DFT results

When the gas-phase insertion Ti(N(CH3)2)2Cl2 + SiF2 → Ti(N(CH3)2)2(SiClF2)Cl is calculated with ωB97X-D3(BJ), the Hirshfeld charge on the Ti in the product is 0.39 e and the Hirshfeld charge on the Si in the product is 0.32 e.